DFT results

InGaY4N6 (space group Cm) | r2SCAN | mean Y-site bond distance (CN = 4): 2.296 Å